lone tungsten atom on a free-standing one-layer 1T-SnS₂ membrane with two S vacancies, one in each face and as near each other as possible
functional: RPBE on r2SCAN+rVV10 geometries
remark: the same calculation in r2SCAN+rVV10 missed its lab check
transition-state energy for penetration relative to the free atom: -4.85 eV
transition-state energy for passing through the sheet, relative to an adatom on the pristine sheet: 0.34 eV

coincidence interface of tetragonal MoSi2(110) with N-terminated wurtzite AlN(000-1), commensurate 4:9 interface supercell, rotated 0.1°, AlN strained -2.8%/-3.1%
functional: RPBE
remark: the same calculation in r2SCAN missed its lab check; an idealized interface; a lower structure may exist
work of adhesion (W_adh): 3.42 J/m2
work of separation, with each side retaining its own interfacial atoms: 4.32 J/m2

C in #227, substitutional Mn dopant, charge -1, no free-carrier scattering, 1e20 defects/cm³
functional: r2SCAN + T-matrix and Boltzmann transport
remark: this method missed its lab check on dopants that give free carriers
mean phonon-defect scattering rate τ⁻¹ at a frequency of 4 THz: 1.0 ns⁻¹
mean phonon-defect scattering rate τ⁻¹ at a frequency of 6 THz: 10 ns⁻¹
mean phonon-defect scattering rate τ⁻¹ at a frequency of 8 THz: 220 ns⁻¹
mean phonon-defect scattering rate τ⁻¹ at a frequency of 12 THz: 100 ns⁻¹
mean phonon-defect scattering rate τ⁻¹ at a frequency of 16 THz: 130 ns⁻¹
mean phonon-defect scattering rate τ⁻¹ at a frequency of 24 THz: 110 ns⁻¹

Li₂Sb in P-62c, #190, after r2SCAN structural relaxation
functional: PBEsol
ρλ along the a axis at constant λ: 262 ×10⁻¹⁶ Ω m²
resistivity–mean free path product for transport along c, constant-λ approximation: 17.7 ×10⁻¹⁶ Ω m²
resistivity × mean free path (constant MFP, based on direction-averaged conductivity): 46.9 ×10⁻¹⁶ Ω m²

the reaction Ni(dmap)* + H* → Ni* + Hdmap* on Ni-terminated δ-Ni2Si(100) (axes b < a < c), Hdmap: 1-dimethylamino-2-propanol, dmap: 1-dimethylamino-2-propoxide
functional: harmonic transition-state theory on rev-vdW-DF2
remark: this method missed its lab check on barriers; the saddle is only one stage's, and another may be higher; DFT didn't follow the whole path
log10 of the forward reaction rate per site in s⁻¹ at unit coverages and 200 °C: -0.5
log10 of the forward reaction rate per site in s⁻¹ at unit coverages and 300 °C: 1.9
log10 of the forward reaction rate per site in s⁻¹ at unit coverages and 400 °C: 3.6
log10 of the site-normalized backward rate constant in s⁻¹ at unit coverages, 300 °C: 5.5

otherwise H-passivated Si(001)-2×1 surface with rebonded SB steps, reaction SiHCl3(g) → SiCl3* + H* (dissociative adsorption) at the two atoms of the upper terrace's last dimer (bare Si and bare Si), 4.73 nm² surface cell
functional: transition-state theory on HSE06-D3(BJ)//r2SCAN+rVV10
remark: r2SCAN+rVV10 missed its lab check on barriers
lg(k/s⁻¹), adsorbed state → TS, at 800 °C: 9.9
lg(k/s⁻¹), adsorbed state → TS, at 1000 °C: 10.2

quartz (SiO₂) in P3₂21, #154, defect pair of a P substitutional on Si and a B substitutional on Si (P_Si–B_Si), charge +1, spin 1/2, about C1 symmetry, nucleus: O with 2 Si at 1.61 to 1.62 Å, 4.47 Å from the atom with the most spin
functional: r2SCAN on HSE06 geometries
remark: in a test radical the isotropic part was over 25% off the all-electron value
¹⁷O isotropic hyperfine coupling constant: -6.36 MHz
anisotropic part b of the ¹⁷O hyperfine interaction (A∥ = a_iso + 2b): -5.38 MHz

wurtzite AlN doped with O (6.25% of anion sites), charge-compensated by cation vacancies (2.08% of cation sites), Al₄₇N₄₅O₃ cell, film with (0001) orientation at 0% equibiaxial strain
functional: r2SCAN+rVV10
remark: not checked against measurements
piezoelectrically stiffened longitudinal sound velocity along the c axis: 10.98 km/s

gas-phase dissociative electron attachment e⁻ + AlH(NHtBu) → AlH + NHtBu⁻
functional: B2GP-PLYP-D3(BJ)//ωB97X-D3(BJ)
remark: not checked against measurements
minimum energy thermochemically required for the reaction at 0 K: 2.14 eV

*Ru(C₂H₅)Cl₃ + *H → *RuCl₃ + *C₂H₆ on Ru(0001)
functional: harmonic transition-state theory on r2SCAN+rVV10//rev-vdW-DF2
remark: the same calculation in rev-vdW-DF2 missed its lab check on barriers; only an estimate, as no saddle converged; further bonds break past the saddle
log10 of the forward reaction rate per site in s⁻¹ at unit coverages and 200 °C: 3.7
log10 of the forward reaction rate per site in s⁻¹ at unit coverages and 300 °C: 5.5
log10 of the forward reaction rate per site in s⁻¹ at unit coverages and 400 °C: 6.8
log10 of the site-normalized backward rate constant in s⁻¹ at unit coverages, 300 °C: 10.4

gas-phase dissociative electron attachment e⁻ + SnMe2Br → SnMe2⁻ + Br
functional: ωB97M-V//ωB97X-D3(BJ)
remark: not checked against measurements
minimum energy thermochemically required for the reaction at 0 K: 1.68 eV

L12 Al3Sc in Pm-3m, Pd on Al's site
functional: PBEsol
remark: not checked against measurements
relaxation volume ΔV_rel: -1.6 Å³
min. slope of formation energy vs. (001) in-plane biaxial tensile strain across orientational variants of the defect: -11 meV/%
biaxial strain coefficient of the defect formation energy ((001) plane, tensile positive), highest value over all orientations: 28 meV/%
lowest slope of formation energy vs. tensile strain among defect orientations, uniaxial stress along [100]: -5 meV/%
strain derivative of the defect formation energy for uniaxial stress along [100] (tensile strain positive), maximum over defect orientations: 27 meV/%

InGaZnO₄ (amorphous, low density, 5.24 g/cm³), O atom (bonded to 1 In, 1 Ga and 1 Zn; to 2 In, 1 Ga and 1 Zn without the defect; 3.16 Å from the defect) at interstitial H (charge -1; as H on metal; nearest metals Ga at 1.6 Å, In at 2.0 Å, Ga at 2.9 Å, Ga at 3.1 Å and Ga at 3.1 Å)
functional: r²SCAN
remark: not checked against measurements; a learned potential made the glass; usually not the lowest form at this charge; without the cell's charged background, about 0.2 eV higher per unit of positive charge; with the core hole its sign may differ
initial-state O 1s core-level binding energy shift relative to the O average in the defect-free film: 0.15 eV
initial-state ΔBE(O 1s) vs. the same atom without the defect: -0.27 eV

BN in P6₃mc, #186, Holt-type inversion domain boundary on (10-10), repeat distance 31 Å
functional: HSE06 on r2SCAN geometries
remark: not checked against measurements
theoretical BGN: 1.410 eV
valence band edge shift with respect to the perfect crystal: 1.261 eV
E_CBM − E_CBM(perfect crystal): -0.149 eV
theoretical reference band gap, defect-free bulk: 6.521 eV

SiMe4 adsorbed on bare Cu(111), molecularly adsorbed at 1.14 per nm²
functional: r2SCAN+rVV10
Bader charge on the adsorbate (net, positive for electron loss): -0.04 e
work function shift upon adsorption: -0.44 eV

gaseous GaEt, name: ethylgallium
functional: r2SCAN-D4//ωB97X-D3(BJ)
remark: this method's mean absolute error is over its lab check's limit
vertical ionization potential: 7.48 eV